First-principles data

| Compound | Space group | Theory | Electronic DOS at the Fermi energy [per eV per atom] |
|---|---|---|---|
| Hf3ZrN3 | I-43m | r2SCAN meta-GGA | 0.45 |
| Ba2Mo3As3 | P-6m2 | r2SCAN meta-GGA | 0.12 |
| GdAuSn | P63mc | r2SCAN meta-GGA | 0.12 |
| Ni4ZnIn | C2/m | r2SCAN meta-GGA | 0.68 |
| Nb14MoIr | P4/mmm | r2SCAN meta-GGA | 0.95 |
| SrGa2Al2 | I4/mmm | r2SCAN meta-GGA | 0.22 |
| SrNiPu2N4 | Cmcm | r2SCAN meta-GGA | 0.36 |
| YCoAl2 | Cmcm | r2SCAN meta-GGA | 0.74 |